| compound | symmetry | system | method | remark | result |
|---|---|---|---|---|---|
| Ba3NiSb2O9 | P63/mmc | at 300 K | r2SCAN+U | - | cubic anharmonicity of the forces at classical thermal amplitudes as a percentage of the harmonic term 16; four-phonon percentage of the total scattering rate of heat-carrying phonons 17; off-diagonal contribution to lattice thermal conductivity in percent 16 |
| BaAg₂SnSeS₃ | P1 | - | r2SCAN+rVV10 and r2SCAN | signs depend on the cell's orientation | piezoelectric stress coefficient e21 -0.01 C/m2; piezoelectric stress coefficient e22 0.18 C/m2; piezoelectric stress coefficient e23 -0.04 C/m2; piezoelectric stress coefficient e24 0.05 C/m2; piezoelectric stress coefficient e25 0.03 C/m2; piezoelectric stress coefficient e26 -0.07 C/m2 |
| Sn₂OF₂ | C2/m | mobile electrons | r2SCAN + SOC | - | maximum PF/τ at 300 K 10 ×10¹⁰ W/(m K² s); maximum PF/τ at 600 K 28 ×10¹⁰ W/(m K² s); maximum PF/τ at 900 K 45 ×10¹⁰ W/(m K² s) |
| SrGaPO | P6₃mc | p-type transport | HSE06 + SOC | - | maximum PF/τ at 300 K 11 ×10¹⁰ W/(m K² s); maximum PF/τ at 600 K 31 ×10¹⁰ W/(m K² s); maximum PF/τ at 900 K 50 ×10¹⁰ W/(m K² s) |